Simulation summary

The (110) surface of chalcopyrite MgSiN2 in I-42d (6.5 Å film) was studied in DFT-PBEsol, where its surface energy σ equals 2.21 J/m2.